First-principles data

r²SCAN+D3(BJ) gives HfZrTaS6 [Cm] a mean spacing of the layers of 5.872 Å.
r²SCAN+rVV10 gives monoclinic Nb2PdS2Se4 [No. 12] a mean spacing of the layers of 6.056 Å.